First-principles data

Within r²SCAN+rVV10//rev-vdW-DF2, cleavage of SiH2I2* into SiH2I* + I* on a CoSi2(111) slab terminated by Si and pre-covered by 6.3 CH2CHCH2 per nm² (1.12 nm² cell) (remark: the same calculation in rev-vdW-DF2 missed its lab check on clean surfaces' barriers; the surface itself rearranges; the layer rearranges into a higher form than its reference, and a lower one may exist; the search may have missed a lower arrangement of the layer; a lower path may have been missed; no saddle, and the path may rise further) is found to have an energy of the proposed path's top above the separately adsorbed products of 0.65 eV.
Within r²SCAN+rVV10//rev-vdW-DF2, the Si3H8* → SiH3SiH2* + SiH3* step on Si-terminated tetragonal-phase WSi2(112) at an O pre-coverage of 12.9 nm⁻² (1.24 nm² cell) (remark: the same calculation in rev-vdW-DF2 missed its lab check on clean surfaces' barriers; the surface itself rearranges; the layer rearranges into a higher form than its reference, and a lower one may exist; may include a further rebuilding of the surface; a lower path may have been missed; no saddle, and the path may rise further) is found to have an energy of the proposed path's top above the separately adsorbed products of 2.78 eV and an energy of the proposed path's top relative to the gas-phase reactant of 2.17 eV.
Within r²SCAN+rVV10//rev-vdW-DF2, N2O* → N2* + O* on Mo(110) precovered with 1.8 CH2CHCHCH2/nm² (1.12 nm² cell) (remark: the same calculation in rev-vdW-DF2 missed its lab check on clean surfaces' barriers; the layer has a lower arrangement that the search missed; the layer rearranges into a higher form than its reference, and a lower one may exist; no saddle, as the path falls straight to the products; the top lies below the separated reactants or products) is found to have an energy of the proposed path's top above the separately adsorbed products of 3.57 eV and an energy of the proposed path's top relative to the gas-phase reactant of -3.19 eV.